Simulation summary

manganese indium protactinium oxide MnIn2PaO6 in R3
functional: r²SCAN+U
absolute local spin moment on Mn including SOC: 4.27 μ_B
absolute local spin moment on Pa including SOC: 0.56 μ_B
total spin magnetic moment with spin-orbit coupling: 5.71 μB per formula unit